First-principles data

AuPt<sub>2</sub>Mn [P4/mmm]
functional: DFT (r2SCAN)
principal EFG component V<sub>zz</sub> at the Au site: -9.33 ×10²¹ V/m²
asymmetry parameter η of the Au EFG tensor: 0.00
Au NQCC (absolute value): 123 MHz
position of the highest-frequency peak in the gold NQR spectrum: 61.7 MHz

AuWTi<sub>2</sub> [P4/mmm]
functional: DFT (r2SCAN)
principal EFG component V<sub>zz</sub> at the Au site: -25.9 ×10²¹ V/m²
asymmetry parameter η of the Au EFG tensor: 0.00
Au NQCC (absolute value): 343 MHz
position of the highest-frequency peak in the gold NQR spectrum: 172 MHz